When TiPa8S17 (C2/m) is calculated with DFT-r2SCAN, the field gradient Vzz (Ti) is -5.52 ×10²¹ V/m², the field gradient's asymmetry (Ti) is 0.08, the quadrupole coupling size (Ti) is 33.0 MHz and the highest NQR line (Ti) is 7.06 MHz.
When IrLaO3 (Pnma) is calculated with DFT-r2SCAN, the field gradient Vzz (La) is -8.58 ×10²¹ V/m², the field gradient's asymmetry (La) is 0.18, the quadrupole coupling size (La) is 42.7 MHz and the highest NQR line (La) is 9.12 MHz.